Crystal; Symmetry; System; Theory; Theoretical band gap [eV]; experimental value
tetragonal Cd2 Cu1 Ga1 Se4; I-4; -3.6% biaxial strain parallel to (110); DD-r2SCANH; 1.22; -
orthorhombic Ag2 S4 Si1 Zn1; Pmn2_1; -; HSE06 hybrid DFT; 2.59; Ag2 S4 Si1 Zn1 (monoclinic, Pc): band gap = 3.28 eV (direct)
KLiS; P-6m2; -; DSH; 4.69; -
InSe; Pnnm; -; r2SCAN meta-GGA; 1.27; InSe (phase not stated): band gap = 1.2 eV
monoclinic C2 Nb4 S1 Se1 Te2; Cm; +0.5% biaxial strain parallel to (100); optPBE-vdW; 0.00; -
Cu2Se; P43212; on the lattice of Cu2S; PBEsol+U; 0.74; unstrained Cu2Se (cubic, Fm-3m): band gap = 1.4 eV (indirect)
tetragonal Al1 Lu1 Si1; I4_1md; same cell size and shape as YAlSi; HSE06 hybrid DFT; 0.00; -
NbFe5; F-43m; at 6 GPa; optB86b-vdW; 0.00; -